* α-cristobalite SiO2(101) surface with a single-silanol density of 4.9 nm⁻², reaction O-Zr(NMe2)3* + H → O-Zr(NMe2)2(NMeCH2)* + H2 (hydrogen abstraction by a radical; following O-H* + Zr(NMe2)4 → O-Zr(NMe2)3* + HNMe2; the grafted Zr is bonded to one O and one OH of the surface), cell cross-section 1.63 nm² parallel to the surface: HSE06-D3(BJ)//r2SCAN+rVV10 (remark: not checked against measurements) ΔE_ads before reaction (negative if bound) 0.06 eV, energy of reaction between isolated reactants and isolated products -0.58 eV, reaction energy to the adsorbed product state, referenced to the separated reactants, before desorption -0.70 eV, energy needed to release the adsorbed product into the gas phase 0.11 eV
* Ru(0001), with a quarter layer of O in hcp hollows (2×2), reaction RuCp2 → C10H9Ru* + H* (dissociative adsorption), 1.01 nm² cell: rev-vdW-DF2//r2SCAN+rVV10 (remark: not checked against measurements) ΔE_ads before reaction (negative if bound) -0.85 eV, ΔE_rxn from the separated reactants to the product -0.63 eV, reaction energy for the lowest-energy site found, from separated reactants to product -0.95 eV
* 2×1-reconstructed clean Ge(001), reaction PH3(g) → PH2* + H* (dissociative adsorption) at neighbouring atoms of two dimers in one row (bare Ge and bare Ge), cell cross-section 2.56 nm² parallel to the surface: HSE06-D3(BJ)//r2SCAN+rVV10 (remark: not checked against measurements) ΔE_ads before reaction (negative if bound) -1.13 eV, ΔE_rxn from the separated reactants to the product -1.37 eV
* hydroxylated α-Al2O3(0001) with 15.3 bridging OH/nm², reaction O-H* + AlCl3 → O-AlCl2* + HCl (first ligand exchange), cell cross-section 1.37 nm² parallel to the surface: r2SCAN+rVV10 (remark: not checked against measurements) ΔE_ads before reaction (negative if bound) -2.99 eV, energy of reaction between isolated reactants and isolated products -1.60 eV, overall reaction energy at the best site found, separated reactants to separated products -1.84 eV, reaction energy to the adsorbed product state, referenced to the separated reactants, before desorption -2.17 eV, energy needed to release the adsorbed product into the gas phase 0.57 eV
* SiC (4H polytype, (0001) surface, each top Si singly H-terminated), etch step (*C)3SiH + Br(g) → (*C)3Si• + HBr(g) (Br• taking H), computational cell spanning 0.98 nm² in the surface plane: HSE06-D3(BJ)//r2SCAN+rVV10 with a CCSD(T) cluster correction (remark: not checked against measurements; on the hexagonally stacked one of this polytype's two terraces; without the halogen atom's spin-orbit coupling) energy of adsorption before reaction (negative = favourable) -0.28 eV, E(separated products) − E(separated reactants) 0.19 eV
* otherwise H-covered Si(110), reaction SiH2Cl2(g) → SiH2Cl* + Cl* (dissociative adsorption) at two top atoms that surface each other across a trough (bare Si and bare Si), 1.25 nm² cell: rev-vdW-DF2//r2SCAN+rVV10 (remark: not checked against measurements) ΔE_ads before reaction (negative if bound) -0.30 eV, ΔE_rxn from the separated reactants to the product -2.35 eV
* AlN(000-1) with adsorbed H, reaction Al(CH3)3(g) + H* → Al(CH3)2* + CH4(g) (exchange with a surface group; the molecule's C atom bonds to the surface group's H atom, and the rest of the molecule stays on the surface) at a surface N atom, three-quarters of the surface atoms H-terminated, A = 1.00 nm² per cell: RPBE//r2SCAN+rVV10 (remark: not checked against measurements) ΔE_ads before reaction (negative if bound) -0.94 eV, energy of reaction between isolated reactants and isolated products -0.97 eV, reaction energy to the adsorbed product state, referenced to the separated reactants, before desorption -0.93 eV, energy needed to release the adsorbed product into the gas phase -0.05 eV
* bixbyite In2O3(111) ALD starting surface with 3.4 bridging hydroxyls (OH) per nm², reaction O-InMe2* + H2O → O-InMe(OH)* + CH4 (co-reactant's ligand exchange; following O-H* + InMe3 → O-InMe2* + CH4; the grafted In is bonded to one O and one OH of the surface), cell cross-section 1.78 nm² parallel to the surface: RPBE//r2SCAN+rVV10 (remark: not checked against measurements) ΔE_ads before reaction (negative if bound) -0.48 eV, energy of reaction between isolated reactants and isolated products -0.97 eV, reaction energy to the adsorbed product state, referenced to the separated reactants, before desorption -0.86 eV, energy needed to release the adsorbed product into the gas phase -0.11 eV
* clean monoclinic WO3(001) surface, etch step CH3Cl(g) → CH3 (on 1 O) + Cl (on 1 W) (CH3Cl breaking its C-Cl bond), simulation cell with a 1.08 nm² cross-section parallel to the surface: rev-vdW-DF2//r2SCAN+rVV10 (remark: not checked against measurements) adsorption energy of the reactant in the initial state, negative when bound -0.58 eV, ΔE from the separated reactants to the product -0.24 eV
* Si0.25Ge0.75(001)-(2×1) with H background coverage around the reaction site, reaction SiHCl3(g) → SiHCl2* + Cl* (dissociative adsorption) at the two atoms of one dimer (bare Si and bare Si), cell cross-section 2.51 nm² parallel to the surface: r2SCAN+rVV10 (remark: not checked against measurements; one random arrangement of the alloy) ΔE_ads before reaction (negative if bound) -0.39 eV, ΔE_rxn from the separated reactants to the product -2.38 eV
* five-coordinate site of GaF3(01-12), ligand transfer F* + TiCl4 → Cl* + TiFCl3, which hands Cl to a top Ga atom (originally bonded to 5 F), simulation cell with a 2.01 nm² cross-section parallel to the surface: HSE06-D3(BJ)//r2SCAN+rVV10 (remark: not checked against measurements) adsorption energy of the reactant in the initial state, negative when bound -1.44 eV, reaction energy to the adsorbed products, referenced to the separated reactants, excluding desorption -0.90 eV
* β-Si3N4(0001) with mixed NH2 (6.0 per nm²) and NH (6.0 per nm²) termination, reaction N-H* + GaMe3 → N-GaMe2* + CH4 (first ligand exchange), cell cross-section 1.50 nm² parallel to the surface: HSE06-D3(BJ)//r2SCAN+rVV10 (remark: not checked against measurements) ΔE_ads before reaction (negative if bound) -1.14 eV, energy of reaction between isolated reactants and isolated products -1.01 eV, reaction energy to the adsorbed product state, referenced to the separated reactants, before desorption -1.16 eV, energy needed to release the adsorbed product into the gas phase 0.15 eV